Computed values

low-density a-InGaZnO$_4$ (ρ = 5.24 g/cm³), O atom (neighbours Ga at 1.84 Å (which has 4 O), Zn at 1.92 Å (4 O), In at 2.33 Å (4 O); 3.23 Å from the defect) at an O vacancy (charge +1; the missing O was bonded to 1 In, 1 Ga and 2 Zn; nearest metals In at 1.9 Å, Zn at 2.3 Å, Zn at 2.4 Å, Ga at 2.7 Å and Zn at 3.6 Å)
functional: HSE06 on r2SCAN geometries
remark: a learned potential made the glass; this form is never the stable one in HSE06
s contribution to the local spin moment in the PAW sphere: 0.007 electrons
p-electron spin moment of the atom within its PAW sphere: 0.063 electrons

F-terminated α-quartz SiO$_2$(0001) (9.7 F/nm²), etch step (*O)SiF3 + HF(g) → *OH + SiF4(g) (HF breaking the last Si-O back bond; once the site has reacted with 1 HF), computational cell spanning 1.44 nm² in the surface plane
functional: HSE06-D3(BJ)//r2SCAN+rVV10 with a ωB97M-V cluster correction
remark: r2SCAN+rVV10 missed its lab check on barriers
intrinsic activation barrier (referenced to the adsorbed reactants): 1.21 eV
saddle-point energy relative to the separated-reactant asymptote: 0.98 eV
reverse barrier from the adsorbed products: 1.51 eV

atomic nitrogen adsorbed on rhodium (111) with fluorine preadsorbed at 11.9 atoms/nm², 1.01 nm² of surface per periodic cell
functional: rev-vdW-DF2
minimum bond length from adsorbed-species nitrogen to surface rhodium: 1.88 angstrom

cleavage of the Si–Ge bond by aqueous OH⁻ in the SiH(GeH$_3$)$_2$-GeH$_3$ cluster model of SiGe, microsolvated by 3 extra waters, 1 mol/L etchant, associative route
functional: ωB97M-V/C-PCM//B3LYP-D4
remark: this method missed its lab check; ωB97M-V's barriers for Ge and SiGe are far above those from measured etch rates
effective activation Gibbs energy at 25 °C (maximum rise above the lowest preceding minimum, reactants included): 43.5 kJ mol⁻¹
log10 of the per-bond transition state theory rate in s⁻¹ at 25 °C in 1 M etchant: 5.2

gas-phase dissociation AlCl(OiPr) → Al(OiPr) + Cl
functional: r2SCAN-D4//ωB97X-D3(BJ)
remark: not checked against measurements
BDE(0 K): 3.28 eV

clean Mo(110) surface, C atom (bonded to O and 2 C, and to Mo of the surface; C-O 1.46 Å, C-C 1.47 to 1.50 Å, C-surface Mo 2.16 Å) of intact adsorbed hexafluoroacetylacetone (enol), adsorbate coverage of 0.89 per nm²
functional: r2SCAN on r2SCAN+rVV10 geometries
ground-state Bader charge of C: 0.21 e
final-state Bader charge of C, including the core-hole charge: -0.62 e
change in adsorbate Bader electron population from the ground state to the core-hole state (overestimates electron transfer): 0.78

AlMe3 adsorbed on Si0.5Ge0.5(100), with OH on each dimer's Si and H on its Ge, on alternate sides of the row, molecular adsorption, coverage 0.82 nm⁻²
functional: HSE06-D3//r2SCAN+rVV10
remark: not checked against measurements; one random arrangement of the alloy; counts from the monomer, though the vapour can be largely dimers; at best metastable, as a reacted form is lower in r2SCAN+rVV10
energy of adsorption, negative when adsorption is favorable: -1.44 eV

Ge (germanium), interstitial vanadium diffusion, path: the lowest for long-range travel, charge +2
functional: HSE06
remark: the same calculation in r2SCAN missed its lab check
minimum eigenvalue of ΔP$_{ij}$ = P$_{ij}$(saddle) − ⟨P$_{ij}$(ground state)⟩, averaged over orientations, P being the elastic dipole tensor (positive for expansion): 3.5 eV
middle eigenvalue of ΔP = P$_{saddle}$ − ⟨P$_{ground}$ state⟩, with ⟨ ⟩ the average over orientations (positive for lattice expansion): 3.5 eV
maximum eigenvalue of the elastic dipole difference P$_{saddle}$ − ⟨P$_{gs}$⟩, with ⟨ ⟩ the average over orientations (positive = expansive): 4.7 eV

In-Ga-Zn oxide (amorphous, 1:3:2 metal atomic ratio), Ga atom (bonded to 5 O; 3.68 Å from the defect) at an O vacancy holding one H (charge -1; as H on metal; the missing O was bonded to 1 Ga and 3 Zn; nearest metals Ga at 1.6 Å, Zn at 1.6 Å, Ga at 2.0 Å, Ga at 3.2 Å and Ga at 3.3 Å)
functional: HSE06 on r2SCAN geometries
remark: such values missed their lab check; a learned potential made the glass; it may ionize in a larger cell; metals trap two of the electrons, and in HSE06 such forms are almost never as stable as charge +1
⁷¹Ga quadrupolar coupling constant C_Q: 36.9 MHz

Cl_O in amorphous In-Ga oxide (In:Ga = 1:5), on a threefold-coordinated O site with Ga neighbors at 1.83, 1.95 and 1.95 Å in the pristine host
functional: HSE06 (relaxed in HSE06)
remark: a learned potential made the glass; not checked against measurements; one site in one model
E$_c$ − ε(+1/-1): -0.46 eV

Ir (iridium) [#225], C interstitial at the (1/2)⟨110⟩ dislocation of 60° character, 1/2⟨110⟩(111) slip system, dislocation line along ⟨110⟩, one defect every 8.1 Å along the dislocation
functional: PBEsol
remark: the same calculation in r2SCAN missed its lab check in other metals
binding energy to the dislocation (positive = attractive): 1.34 eV

H-covered Si(001)-2×1, with one C atom just under the site, reaction Si3H8(g) + H* → SiH3* + Si2H6(g) (exchange with a surface group; the molecule's Si atom gives one of its own H atoms to the leaving group, and takes the surface's) at a surface Si atom, 2.36 nm² cell
functional: RPBE//r2SCAN+rVV10
remark: not checked against measurements
binding energy before reaction (negative if bound): 0.45 eV
E(separated products) − E(separated reactants): 0.06 eV
energy of the adsorbed products relative to the separated reactants, before desorption: 0.27 eV
desorption energy of the gas-phase product: -0.21 eV

the gas-phase reaction Cu(P(CH3)3)Cp → CuCp + P(CH3)3
functional: RPBE//PBE0-D3(BJ)
remark: not checked against measurements
enthalpy change for the reaction at 298 K: 201.8 kJ mol⁻¹

orthorhombic palladium monosilicide
functional: PBEsol + Boltzmann transport
remark: the same calculation in r2SCAN missed its lab check
electron-phonon resistivity at 295 K along [100]: 11.9 μΩ-cm
electron-phonon resistivity at 295 K along [010]: 16.1 μΩ-cm
c-axis phonon-limited resistivity at 295 K: 15.4 μΩ-cm
orientationally averaged phonon-limited resistivity at 295 K: 14.2 μΩ-cm

e + SiFBr$_2$ → Br + SiFBr+ + 2e (dissociative ionization, gas phase)
functional: r2SCAN-D4//ωB97X-D3(BJ)
remark: not checked against measurements
thermodynamic threshold energy at 0 K: 12.02 eV

non-crystalline SiOCN with 11 atom % H (represented by Si$_{40}$O$_{40}$N$_{18}$C$_{10}$H$_{14}$), reaction Si-N + HF → Si-F + H-N of one molecule with one Si-N bond, one site chosen for a low-lying product: 1.75 Å bond, attacked Si with 2 O and 2 N neighbors, leaving N with 3 Si neighbors, angles to the bond 125° and 126°
functional: r2SCAN on r2SCAN+rVV10 geometries
remark: barely checked against measurements; the glass is a bond-switching model; probably about 0.2 eV too low, to judge by coupled cluster on molecules
TS energy (relative to the isolated molecule and bare glass): 0.58 eV
E$_a$ (from the molecule's lowest state next to the bond): 0.92 eV

vacuum-separated HfO$_2$ (101) slab containing 8 cation planes and constructed from the non-centrosymmetric orthorhombic structure (space group Pca2_1), top and bottom surfaces each losing 2 O per 36 Å² cell and gaining 2 F per O lost, polar direction c
functional: r2SCAN+rVV10
remark: not checked against measurements; it may have no barrier to the lower form; only metastable
effective co-ordination number of cation layer 1, counting inwards from the face with positive bound polarisation charge: 5.4
effective co-ordination number of cation layer 2, counting inwards from the face with positive bound polarisation charge: 6.8
effective co-ordination number of cation layer 3, counting inwards from the face with positive bound polarisation charge: 6.5
effective co-ordination number of cation layer 4, counting inwards from the face with positive bound polarisation charge: 6.6
effective co-ordination number of cation layer 5, counting inwards from the face with positive bound polarisation charge: 6.3
effective co-ordination number of cation layer 6, counting inwards from the face with positive bound polarisation charge: 6.3

the aqueous cleavage of the Si-H bond of Si(GeH3)3-H (a cluster model of SiGe) by water, 3 further explicit waters, in pure water, associative path
functional: ωB97M-V/SMD//B3LYP-D4
remark: this method missed its lab check
gas-phase electronic component of the free-energy barrier at 25 °C: 134.1 kJ mol⁻¹
continuum solvation contribution to the Gibbs energy of activation at 25 °C: -27.8 kJ mol⁻¹
ΔZPVE term in ΔG‡ (25 °C): -9.7 kJ mol⁻¹
ΔH$_{therm}$ contribution to ΔG‡(25 °C): -1.6 kJ mol⁻¹
activation entropy term −TΔS‡ at 25 °C: 49.3 kJ mol⁻¹

amorphous MoO$_3$ slab with a surface OH density of 4.1 per nm², modeling the native oxide on molybdenum, reaction Ru(tmm)(CO)3 → Ru(tmm)(CO)2* + CO (Ru(tmm)(CO)3 = tricarbonyl(trimethylenemethane)ruthenium) at a full inhibitor layer of acetic acid (bound by AcOH + OH* → C2H3O2* + H2O; 4.1 per nm²), less one molecule per cell,, supercell area 1.46 nm², p$_{gas}$ = 10 Pa
functional: transition-state theory on HSE06-D3(BJ)//r2SCAN+rVV10
remark: not checked against measurements; a structure isn't fully relaxed; from a constrained structure, not a true saddle; one patch of a glass that a learned potential made; the reference layer relaxed to a lower form; with estimated vibrations
lg(k/s⁻¹) for the reaction starting from the adsorbed state, 250 °C: -3.6

β-silicon nitride, sulfur atom occupying a nitrogen lattice site, 3-coordinate N site, mean N–Si bond length 1.74 Å, spin-only moments 1 μB (charge -2) and 0 μB (charge -3), charge -2 in a higher-lying local minimum
functional: DD-r2SCAN
remark: it has rearranged away from the named sites; one charge is never the lowest (negative U); a lower electronic state was found; such values missed their lab check
photon energy of vertical emission on electron capture at charge -2, if radiative: 0.66 eV
vertical photoionization energy for electron emission from charge state -3: 3.39 eV
vertical emission energy for recombination of a valence band hole with the defect in charge state -3: 3.56 eV
E$_{opt}$ (vertical), hole photoionization to the valence band from charge -2: 6.29 eV

pristine (100) surface of TiN, MoO2Cl2 adsorbed on a full inhibitor layer of hexanethiol (bound by HexSH → C6H13S* + ½ H2; 5.6 per nm²), less one molecule per cell,, supercell area 1.78 nm², p$_{gas}$ = 10 Pa
functional: transition-state theory on optB88-vdW//r2SCAN+rVV10
remark: not checked against measurements; with estimated vibrations
log10 of the fractional coverage of physisorbed or chemisorbed intact molecules in equilibrium with the gas at 400 °C, not counting reactions: 0.0

tetragonal (P42/nmc) ZrO2 with Gd on 3.12% of the cation sites and F on 1.56% of the anion sites, stress-free, one quasi-random Zr31GdO63F cell
functional: r2SCAN+rVV10
remark: not checked against measurements
B$_H$: 190 GPa
shear modulus G (VRH): 75 GPa

rutile-type TiO$_2$, (100) film strained 25% of the way to the lattice of WO2, space group Pnnm, the ideal rutile cell's axes
functional: LDA
remark: not checked against measurements; undoped rutile TiO2 comes out much too soft
ionic polarisation (point-charge model, formal valences): 0.0 μC/cm²

MgO (magnesium oxide), native oxygen interstitial, charge +1, spin 1/2, about C2h symmetry, nucleus: Mg with 6 O at 1.94 to 2.17 Å, 1.95 Å from the atom with the most spin, mean of 4 alike
functional: r2SCAN on HSE06 geometries
remark: the isotropic part lacks core polarization
isotropic hyperfine constant a(²⁵Mg): 1.29 MHz
dipolar hyperfine constant b(²⁵Mg) with A∥ = a + 2b: -0.23 MHz

cobalt adatom on copper (110)
functional: r2SCAN+rVV10
shortest distance to an Cu atom at the most stable adsorption site: 2.34 angstrom
h$_{ad}$ at the global-minimum site (zero at the clean surface's outermost atom): 1.11 angstrom
QTAIM (Bader) charge at the minimum-energy site: 0.16 e
abs(m$_s$) of the adatom from Hirshfeld partitioning, lowest-energy adsorption site: 2.05 μ_B

bare Al(111), O atom (bonded to 3 Al of the surface; one of 2 alike) of reacted O2 (split into 2 × O (on Al)), coverage 0.91 per nm²
functional: RPBE ΔSCF on r2SCAN+rVV10 geometries
remark: its lab check passed, but had no case like this; other products may be lower
BE(O 1s) relative to the Fermi edge with single-line experimental calibration: 530.92 eV

hydroxylated α-Al$_2$O$_3$(0001) (15.3 bridging OH/nm²), O atom (bonded to C and Al; accepting 2 H bonds from O) of intact adsorbed AlMe2(OiPr), adsorbate coverage of 0.73 per nm²
functional: PBEsol ΔSCF on r2SCAN+rVV10 geometries
remark: its lab check passed, but had no case like this
O 1s binding energy (referenced to the vacuum level of the adsorbate-free surface, calibrated to one measured line): 535.41 eV
O 1s core-level shift with respect to the substrate line: 1.07 eV

phosphorus–zinc neutral-atom pair in isolation, lowest state found, referenced to the free atoms
functional: scalar-relativistic Hartree-Fock
remark: not checked against measurements
interaction energy at a separation of 0.2 Å: 8569.0 eV
interaction energy at a separation of 0.25 Å: 5361.5 eV
interaction energy at a separation of 0.3 Å: 3503.1 eV
interaction energy at a separation of 0.35 Å: 2355.3 eV
interaction energy at a separation of 0.4 Å: 1637.3 eV
interaction energy at a separation of 0.45 Å: 1179.9 eV

gas-phase dissociative electron attachment e⁻ + Se(NEtMe)(OH) → Se(OH) + NEtMe⁻
functional: B2GP-PLYP-D3(BJ)//ωB97X-D3(BJ)
remark: not checked against measurements
thermodynamic threshold energy at 0 K: 1.66 eV

H/Si(001)-(2×1) with ε∥ = −3.0%, reaction SiH2(g) + H* → SiH3* (insertion in a surface bond) at a surface Si atom, cell cross-section 2.22 nm² parallel to the surface
functional: RPBE//r2SCAN+rVV10
remark: not checked against measurements; a structure isn't fully relaxed
binding energy before reaction (negative if bound): -0.61 eV
reaction energy from separated reactants to product: -2.46 eV

reaction Rh(CH3C(O)CHC(CH2)O)* → Rh* + CH3C(O)CHC(CH2)O* on Si-terminated MnP-type RhSi(011) (axes b < a < c)
functional: harmonic transition-state theory on optB88-vdW//rev-vdW-DF2
remark: the same calculation in rev-vdW-DF2 missed its lab check on barriers
log10(k$_f$/s⁻¹) at 200 °C: 2.0
log10(k$_f$/s⁻¹) at 300 °C: 3.9
log10(k$_f$/s⁻¹) at 400 °C: 5.3
log10 of the reverse reaction rate per site in s⁻¹ at unit coverages and 300 °C: 4.0

reaction Mo(N(CH3)2)4(NH)* → Mo(N(CH3)2)3(NH)* + N(CH3)2* on Mo/N-terminated β-Mo2N(001)
functional: RPBE//rev-vdW-DF2
activation energy (E$_a$) relative to the adsorbed reactant state: 0.17 eV